Calculations on the hafnium–silicon complex (Hf_Al–Si_Al) in alpha-aluminum(III) oxide (R-3c, rhombohedral) (charge -1, spin 1/2, about C3 symmetry, nucleus: Al with 6 O at 1.85 to 1.98 Å, 4.69 Å from the atom with the most spin, mean of 3 alike) with HSE06 (remark: this charge is never the stable one; the isotropic part lacks core polarization) yield a ²⁷Al isotropic hyperfine coupling constant of 7.87 MHz and an axial part b of the aluminum-27 hyperfine interaction (A∥ = A_iso + 2b) of 0.47 MHz.
Calculations on the boron–lithium complex (B_Al–Li_Al) in wurtzite aluminium nitride (charge -1, spin 1/2, about C1 symmetry, nucleus: Al with 4 N at 1.86 to 1.96 Å, 1.96 Å from the atom with the most spin) with DD-PBE0 on HSE06 geometries (remark: the isotropic part lacks core polarization) yield a ²⁷Al isotropic hyperfine coupling constant of -23.6 MHz and an axial part b of the aluminum-27 hyperfine interaction (A∥ = A_iso + 2b) of 1.01 MHz.